First-principles data

compound  system  functional  remark  result
gas-phase dissociation ZnMe(NHtBu)⁻ → Zn(NHtBu)⁻ + CH3  -  ωB97M-V//ωB97X-D3(BJ)  not checked against measurements; the ion is at best metastable  fragmentation energy at 0 K 1.60 eV
c-Si  antimony–vacancy pair (VSi–SbSi), μ$_{tot}$(q = 0) = 1 μB, μ$_{tot}$(q = -1) = 0 μB, q = 0 in a metastable atomic configuration  DD-r²SCAN  the spin is unsure; may be a broken-symmetry spin state; it has rearranged away from the named sites; a lower electronic state was found; one vibration describes it poorly; such values missed their lab check  Huang-Rhys parameter for charge state 0, from the relaxed geometry of charge state -1 28; effective vibrational quantum ħΩ at charge 0 along the generalized coordinate Q between charge states 0 and -1 10 meV; Huang-Rhys parameter for charge state -1, from the relaxed geometry of charge state 0 34; effective vibrational quantum ħΩ at charge -1 along the generalized coordinate Q between charge states 0 and -1 16 meV; photoluminescence linewidth at 0 K for recombination of a valence-band hole with the defect in charge state -1 0.04 eV
w-Al$_{0.67}$Sc$_{0.33}$N(0001) capacitor (Pt(111) electrodes, shorted, V = 0)  8 cation planes thick, ordered alloy with zigzag chains of the rarer cation, fcc Pt strained to fit the film, single domain, with 1 N added for each outermost cation at its top interface, polarized away from the top interface  r²SCAN+rVV10  not checked against measurements; an interface reacted  polarisation along the film normal at mid-thickness as a proportion of its bulk value 99 %
amorphous InGaZnO4 of low density (5.24 g/cm³)  O atom (bonded to 2 In, 1 Ga and 1 Zn; 2.99 Å from the defect) at an O vacancy holding two H (charge 0; as two H on metals; the missing O was bonded to 2 In and 2 Zn; nearest metals In at 1.9 Å, In at 2.2 Å, Zn at 2.3 Å, Zn at 2.3 Å and Ga at 3.4 Å)  HSE06 on r²SCAN geometries  such values missed their lab check; a learned potential made the glass  ¹⁷O quadrupole coupling C_Q (eQV_zz/h) -2.78 MHz
[Mg(H$_2$O)$_6$]²⁺ complex in water  octahedral coordination, spin singlet  ωB97M-V/SMD//B3LYP-D4 with no outer waters  -  HOMO level -12.231 eV; lowest unoccupied MO energy (orbital may be spatially diffuse) 0.372 eV; Gibbs energy of solvation in a continuum solvent -878.1 kJ mol⁻¹; molecular dipole moment referenced to the center of mass 0.16 D
CH$_3$C(O)$_2$CHC(CH)O on Ru(10$\bar{1}$1)  -  rev-vdW-DF2  -  net Bader charge of the adsorbate -1.82 e; work-function difference between the surface with and without the adsorbate, one adsorbate per 0.93 nm² -0.61 eV; highest harmonic vibrational frequency of the adsorbate 3039 cm^-1
gaseous Si(OMe)4  name: tetramethoxysilane  CCSD(T)//ωB97X-D3(BJ)  not checked against measurements  ionization energy without geometry relaxation 10.69 eV; adiabatic ionisation potential (AIP) 9.82 eV
amorphous In-Ga oxide (In:Ga = 1:1)  O atom (bonded to 2 In and 2 Ga; 3.60 Å from the defect) at an O vacancy (charge +2; the missing O was bonded to 1 In and 2 Ga; nearest metals Ga at 1.8 Å, In at 2.3 Å, Ga at 2.7 Å, Ga at 2.8 Å and In at 3.2 Å)  DFT-r2SCAN  not checked against measurements; a learned potential made the glass; includes a lasting rearrangement of the glass; without the cell's charged background, about 0.2 eV higher per unit of positive charge; with the core hole its sign may differ  initial-state O 1s core-level binding energy shift relative to the O average in the defect-free film 0.17 eV; ΔE$_B$(O 1s, initial state) with respect to the same site in the defect-free cell 0.03 eV